First-principles data

With PBEsol+SOC, we obtain for rock-salt tin(II) telluride (Fm$\bar{3}$m, No. 225) ((111) plane strained biaxially by -1%) (remark: without LO-TO splitting) an ω$_{max}$(Γ) of 36 cm⁻¹. Experimentally, unstrained SnTe (rock salt, Fm-3m) has a zone-centre TO phonon of 3.2 meV (4 K).

Calculations on wurtz-stannite Cu$_{2}$MgS$_{4}$Si ((010) plane strained biaxially by -1.2%) with DFT-r2SCAN yield an ε$_{s}$ of 8.0.

Calculations on ordered In$_{0.8}$Al$_{0.2}$Sb (I$\bar{4}$m2, No. 119) ([110], [001] shear strain component = +0.75%) with DFT-PBEsol yield a softest optical mode frequency at q = 0 (negative if unstable) of 34.01 cm⁻¹.

Calculations on CuNiPdSi (I$\bar{4}$m2, No. 119) with DFT (LDA) yield a theoretical electronic band gap of 0.00 eV.

With PET-OMAD-S (machine-learned potential), we obtain for rock-salt magnesium selenide (Fm$\bar{3}$m, No. 225) (P = 4.5 GPa) an average volume per atom of 19.0 Å^3/atom.

With DFT-r2SCAN, we obtain for Y2RuCo3 (R-3m) a ρ of 7.758 g cm⁻³, an average distance from each atom to its closest neighbor of 2.705 angstrom, a lattice parameter a of 5.201 angstrom, a unit cell dimension c of 12.49 angstrom and an average nearest-neighbor distance at the 16-coordinate Y site of 3.063 angstrom.

Calculations on ZrP2O6F2 (P-3m1) (+2% biaxial strain in the (0001) plane) with rVV10 (remark: without LO-TO splitting) yield an ω$_{max}$(Γ) of 1070 cm⁻¹.

Calculations on CsKPt3Se4 (Fmm2) with BEEF-vdW yield an average volume per atom of 30.1 Å^3/atom.

With DFT-r2SCAN, we obtain for ordered Mo$_{0.375}$W$_{0.625}$ (I$\bar{4}$m2, No. 119) (lattice parameters set to Nb$_{3}$W$_{5}$ values) a basal-plane ρ$_{e}$-ph at 300 K of 7.194 μΩ·cm, a 300 K lattice-scattering resistivity along c of 7.029 μΩ·cm, an e-ph coupling constant of 0.316 and an electronic mean free path at T = 300 K of 13.81 nm.

Calculations on HfSn2S5Se (Cm) (-4.5% uniaxial strain along [001]) with rVV10 yield a softest optical mode frequency at q = 0 (negative if unstable) of 34.86 cm⁻¹.

With AM05, we obtain for La$_{2}$PPt$_{2}$Sb (P3m1, No. 156) an average volume per atom of 22.7 Å^3/atom.

Calculations on Y2Co2RhGe (C2/m) with DFT-HSE06 yield an average volume per atom of 16.2 Å^3/atom.

Calculations on AsAu (Cmcm, No. 63) (lattice parameters set to AuSb values) with DFT-PBEsol yield a near-Fermi-level density of states (DOS, window half-width ≈ 0.2 eV) of 0.451 states/eV per atom, a mean Fermi velocity ⟨v$_{F}$⟩ of 5.778 10⁵ m/s, a free-carrier plasma energy averaged over all directions of 4.616 eV and a ρ$_{0λ}$ averaged over transport directions of 18.00 10⁻¹⁶ Ω m².

Calculations on AgCaF$_{6}$Y (P3, No. 143) with HISS yield an average volume per atom of 12.7 Å^3/atom.

Calculations on Fr2CuAgO4 (Amm2) with PBEsol+U (remark: doubtful) yield an electron band mass of 1.92 mₑ.

With PET-OMat-S (machine-learned potential), we obtain for SSeTeZn$_{3}$ (Imm2, No. 44) an average volume per atom of 24.3 Å^3/atom.